At the r2SCAN+rVV10 level, the band of the antisymmetric deformation of CH3 bonded to C (mixed with the scissor of CH2 bonded to C and N; antisymmetric deformation of CH3 bonded to N; 7 modes per cell) at the reacting site before the step O-H* + O-Hf(NEtMe)3* → (O)2Hf(NEtMe)2* + HNEtMe (earlier: Hf(NEtMe)4 binds at O-H and loses NEtMe as HNEtMe) on a-SiO2 surface at a coverage of 4.1 OH/nm² (lateral cell size 1.5 nm²) (remark: one small patch, and a learned potential made the glass) shows a participation of the named motion in the band of 60 %.